First-principles data

Within HSE06, a (100)-oriented SrMnNiGe₂ surface (I-4m2, No. 119) (6.2 Å thick layer) is found to have an electronic DOS in a window of about ±0.2 eV centered on the Fermi energy of 0.283 states/eV per atom, a DOS spin polarization near E_F of 6.54 % and a maximum atom-resolved spin moment of 3.965 μB.

a (110)-oriented Rh₅Al surface (P4/mmm, No. 123) (7.7 Å thick layer) was studied in HSE06, where its electronic DOS in a window of about ±0.2 eV centered on the Fermi energy equals 0.977 states/eV per atom.

Within HSE06+D3(BJ), InAlTe₃ (R3m, No. 160) is found to have an electronic DOS in a window of about ±0.2 eV centered on the Fermi energy of 0.156 states/eV per atom.

CoCu2Al3 (P3m1) was studied in PBEsol, where its electronic DOS in a window of about ±0.2 eV centered on the Fermi energy equals 0.482 states/eV per atom, its DOS spin polarization near E_F equals -8.04 %, its Hill-averaged shear modulus G_H equals 57.85 GPa, its isotropic Young's modulus in the Voigt–Reuss–Hill (VRH) scheme equals 151.0 GPa, its elastic tensor component C11 equals 200.1 GPa and its elastic tensor component C12 equals 96.30 GPa.